Task: estimate the PBE result for the (100) In₃Ga₂P₃As₂ surface (Imm2) (film 8.3 angstroms in thickness).
Answer: electron affinity 3.98 eV

Task: estimate the HSE06 result for a thin film exposing the (100) face of KMgBi (roughly 7 angstroms thick, using the ordered phase's crystallographic axes, outermost potassium atoms replaced by thallium).
Answer: electron affinity 4.04 eV

Task: estimate the PBE+U result for a (001) slab of VO₂(R) (film 4.3 angstroms in thickness) (remark: doubtful).
Answer: electron affinity 4.91 eV

Task: estimate the HSE06 result for the (010) surface of HfTiSe4 (P21/m) (7.7 Å film).
Answer: electron affinity 4.91 eV

Task: estimate the PBE0@PBE result for a neutral boron vacancy in a sheet of BN (32-atom simulation cell, biaxially strained in-plane by +1.6%).
Answer: electron affinity 6.00 eV

Q: What does LDA give for the (11-20) surface of MgCd2SeTe2 (P3m1) (4.5 Å film)?
A: The electron affinity is 3.78 eV.

Q: What does RPBE give for the (100) NaZnSb surface (P4/nmm) (film 4.4 angstroms in thickness)?
A: The electron affinity is 2.30 eV.

Task: estimate the r2SCAN+rVV10 result for the (112̄0) SnGeSeTe surface (R3m) (film 8.4 angstroms in thickness).
Answer: electron affinity 4.04 eV

Task: estimate the rev-vdW-DF2 result for a two-dimensional (2D) nanosheet of GeSb₂Te₄ (R3m) (1-layer slab) (remark: doubtful).
Answer: electron affinity 4.38 eV

Task: estimate the revTPSS result for a sheet of 3R-MoSe2 (R3m) (3 layers) (remark: doubtful).
Answer: electron affinity 3.99 eV

Q: What does LDA give for a two-dimensional (2D) nanosheet of Mo₂S₂SeTe (remark: doubtful)?
A: The electron affinity is 3.80 eV.

Task: estimate the PBEsol result for the (112̄0) SnZnSeTe surface (R3m) (film 4.1 angstroms in thickness).
Answer: electron affinity 3.53 eV

Task: estimate the PBE+D3 result for a two-dimensional (2D) nanosheet of ordered InSe₀.₅S₀.₅ (R3m) (1-layer slab) (remark: doubtful).
Answer: electron affinity 4.58 eV

Q: What does PBE+D3(BJ) give for the (101̄0) Li₂HCl surface (R3̄m) (film 5.8 angstroms in thickness)?
A: The electron affinity is 1.28 eV.

Task: estimate the LDA result for a sheet of 2H-SnS2 (P-3m1) (1 layer).
Answer: electron affinity 5.53 eV
Experimentally, SnS2 (P-3m1) has an electron affinity of 4.24 eV.

Task: estimate the SCAN result for a two-dimensional (2D) nanosheet of HfSSe.
Answer: electron affinity 5.03 eV

Q: What does HSE06 give for the (11-20) surface of MgZnO2 (P3m1) (4.9 Å film)?
A: The electron affinity is 3.04 eV.

Task: estimate the HSE06@PBE result for a sheet of InGaSe2 (Pm) (1 layer).
Answer: electron affinity 3.92 eV

Task: estimate the PBEsol result for the (101̄0) hexagonal ZnTe surface (P6₃mc) (film 14.8 angstroms in thickness).
Answer: electron affinity 3.55 eV
Measurements on ZnTe (cubic, F-43m) find an electron affinity of 3.5 eV.

Q: What does PBEsol+D3 give for the (10-10) surface of wurtzite AlP (P63mc) (16.7 Å film)?
A: The electron affinity is 4.00 eV.

Q: What does r2SCAN give for the (101̄0) Ga₃AlIn₂N₆ surface (P31m) (film 4.9 angstroms in thickness)?
A: The electron affinity is 4.22 eV.

Q: What does HSE06@PBE give for the (112̄0) ordered Ga₀.₅Al₀.₅N surface (P3m1) (film 6.3 angstroms in thickness)?
A: The electron affinity is 3.21 eV.

Q: What does HSE06@PBE give for the (111) surface of K2S (Fm-3m) (8.5 Å film)?
A: The electron affinity is 1.04 eV.

Task: estimate the r2SCAN result for the (010) AlB₃N₂P₂ surface (Cm) (film 6.1 angstroms in thickness).
Answer: electron affinity 3.77 eV

Task: estimate the PBEsol result for the (100) SrCa₂F₆ surface (I4/mmm) (film 3.9 angstroms in thickness).
Answer: electron affinity 1.21 eV

Task: estimate the HSE06 result for a (11-20) film of SrCd2Sb2 (about 9 Å thick, with As for the outermost Sb).
Answer: electron affinity 2.97 eV

Task: estimate the PBEsol result for the (112̄0) rosiaite-type CaSb₂O₆ surface (film 10.5 angstroms in thickness).
Answer: electron affinity 5.40 eV

Q: What does PBEsol give for the (110) zinc-blende GaSb surface (F4̄3m) (film 13.0 angstroms in thickness)?
A: The electron affinity is 4.12 eV.
Measurements on the (110) surface of GaSb (F-43m) find an electron affinity of 4.06 eV (single crystal, (110) face, photoelectric threshold minus gap).

Task: estimate the LDA result for the (112̄0) MgPbSeTe surface (R3m) (film 8.5 angstroms in thickness).
Answer: electron affinity 3.80 eV

Q: What does LDA give for the (110) surface of SnSi3 (C2/m) (11.6 Å film, hydrogen-capped)?
A: The electron affinity is 3.84 eV.

Task: estimate the WC result for a (001) slab of clausthalite (PbSe) (film 15.4 angstroms in thickness).
Answer: electron affinity 3.79 eV
In the lab, PbSe (Fm-3m) shows an electron affinity of 4.2 eV.

Task: estimate the r2SCAN result for the (110) surface of zinc-blende GaAs (F-43m) (10.0 Å film).
Answer: electron affinity 4.11 eV
In experiments on it, the electron affinity is 4.07 eV (single crystal, (110) face, photoelectric threshold minus gap).